DFT results

Formula, Space group, Case, Theory, Remark, ⁹¹Zr dipolar hyperfine term T (A∥ = a_iso + 2T) [MHz]
HfZrO4, Pc, "N on O's site next to Ta on Hf's site, polar orthorhombic phase, Hf and Zr in alternate (001) planes, charge -1, spin 1/2, on the O site with 2 Hf and 2 Zr at a mean 2.19 Å, about C1 symmetry, nucleus: Zr with 6 O at 2.07 to 2.28 Å and 1 N at 2.09 Å, 3.42 Å from the atom with the most spin", DD-PBE0 on HSE06 geometries, hardly checked against measurements for such a metal; the isotropic part lacks core polarization, 0.61
m-ZrO2, -, "pair made of Al incorporated on the Zr sublattice and La incorporated on the Zr sublattice, charge -1, spin 1/2, about C1 symmetry, nucleus: Zr with 7 O at 2.02 to 2.34 Å, 3.62 Å from the atom with the most spin", DFT-HSE06, this charge is never the stable one; the isotropic part lacks core polarization, -0.95
ZrSiO4, I41/amd, "F on O's site, charge 0, spin 1/2, about Cs symmetry, nucleus: Zr with 8 O at 2.12 to 2.31 Å, 3.63 Å from the atom with the most spin", DD-PBE0 on HSE06 geometries, "hardly checked against measurements for such a metal; this charge is never the stable one; the orbital term is left out, and may be large; the isotropic part lacks core polarization", -0.72